First-principles data

According to r²SCAN+rVV10, cubic Na3As (space group Fm-3m, #225) has a formation energy from the elements of -0.5 eV per atom. In the lab, Na3As (P63/mmc) shows a formation enthalpy of -217.7 kJ/mol.
At the r2SCAN meta-GGA level, monoclinic SrGeN2 (space group P21/c, #14) shows a volume per atom of 15 A^3/atom.
At the r²SCAN+U+rVV10 level, trigonal Ag15Co15Pt2InSbO38 (space group P3, #143) shows a magnetic moment of 0.0 μB per atom.
At the optB86b-vdW level, rhombohedral Ac3Bi2 (space group R-3m, #166) shows a magnetic moment of 0.0 μB per atom.
At the DFT (PBEsol) level, the (10-10) surface plane of hexagonal Re3B4 (space group P63/mmc, #194) shows a surface energy per unit area of 3.6 J/m2.
At the r2SCAN meta-GGA level, the (001) surface plane of orthorhombic CsBaPtAu (space group Pmmn, #59) shows an ionisation energy of 1.5 eV.
According to r2SCAN meta-GGA, the (110) surface of Tm3Pt3Ga8 (space group Immm) has a surface energy per unit area of 1.4 J/m2.
At the r2SCAN meta-GGA level, Li2Cu2HgZnSnSiS8 (space group P2) shows a rigidity modulus of 24 GPa and a Young's modulus E of 63 GPa.
According to r²SCAN+U, rhombohedral MnHf(BO3)2 (space group R-3, #148) has a crystal density of 5.65 g/cm^3 and an energy above the lowest-energy combination of other phases of -1 meV per atom.
According to rev-vdW-DF2, tetragonal Rb4Li3CuSe2S2 (space group P-4m2, #115) has a volume per atom of 24 A^3/atom.
At the r²SCANh level, monoclinic Al8C3N4 (space group Cm, #8) shows a theoretical E_g of 2.4 eV.
At the HSE06 hybrid DFT level, monoclinic Rb12Zn17GeS24 (space group C2, #5) shows a bandgap calculated with spin–orbit coupling (SOC) of 2.55 eV.
According to r2SCAN meta-GGA, hexagonal LaCu2Si (space group P63/mmc, #194) has a formation energy from the elements of -0.4 eV per atom.
According to r2SCAN meta-GGA, Pd5PtSnSi2 (space group P212121) has a crystal density of 10.79 g/cm^3, an energy above the lowest-energy combination of other phases of 45 meV per atom, an atomization energy per atom of 4.93 eV per atom and a density of states at the Fermi energy of 0.18 per eV per atom.
According to DFT (PBEsol), rhombohedral SnGeO3 (space group R-3, #148) has an E_b (hydrogenic donor) of 175.5 meV, an effective Bohr radius of a hydrogenic donor of 4.1 Å, a hydrogenic acceptor ionization energy E_A of 96.1 meV, an acceptor Bohr radius of 7.2 Å and a total (electronic + ionic) dielectric constant ε_0 for screening of a point charge of 10.3.
According to r2SCAN meta-GGA, trigonal NaCe2Y5Th2N10 (space group P3m1, #156) (remark: the magnetic order is undecided) has a max. atomic moment of 0.18 Bohr magnetons, a magnetization of 0.03 T, an unsigned degree of spin polarisation at E_F of 9 % and an E(lowest non-FM order) − E(FM) of 0.0 meV per magnetic atom.